DFT results

Calculations on low-density a-InGaZnO4 containing one V_O, ρ = 5.24 g cm⁻³ (168-atom supercell, sample 1) with HSE06 (relaxed in HSE06) (remark: a learned potential made the glass; not checked against measurements; corrected for the glass's own relaxation) yield a percolation threshold energy for long-range hopping above the most stable site, charge state +2 of 1.39 eV. With DFT (r2SCAN), we obtain for H interstitial in amorphous In-Ga-O (In:Ga = 2:1) (180-atom supercell, sample 5) (remark: a learned potential made the glass; the activation energy is too high, to judge by measurements) a percolation threshold energy for long-range hopping above the most stable site, charge state +1 of 1.28 eV.